Calculated properties

AgNb₅ [Cmmm], -3% [100] uniaxial strain
functional: HSEsol
average DOS within approximately ±0.2 eV of the Fermi level: 0.742 states/eV per atom

NbTa2W3 [P-3m1]
functional: DFT (PBEsol)
average DOS within approximately ±0.2 eV of the Fermi level: 0.733 states/eV per atom
Voigt–Reuss–Hill shear modulus: 78.13 GPa
Hill Young's modulus E_H: 212.9 GPa
elastic stiffness constant C11: 356.2 GPa
elastic stiffness constant C12: 204.8 GPa
elastic stiffness constant C13: 211.9 GPa

Ta2GaC MAX phase [P63/mmc], +2.4% biaxial strain in the (0001) plane, other dimensions held
functional: MS-PBEl
average DOS within approximately ±0.2 eV of the Fermi level: 0.408 states/eV per atom
strain energy E_s: 23.36 meV per atom
average in-plane stress (σ_xx + σ_yy)/2 (tensile > 0): 10.13 GPa

AgRuHfY [P4mm]
functional: DFT (r2SCAN)
average DOS within approximately ±0.2 eV of the Fermi level: 0.639 states/eV per atom
mean Fermi speed: 4.224 10⁵ m/s
polarization-averaged intraband plasma energy: 4.446 eV
free-carrier plasma energy in the ab plane: 4.399 eV
Drude plasma energy ħω_p along the c axis: 4.541 eV
ρ × λ (directional average): 12.41 10⁻¹⁶ Ω m²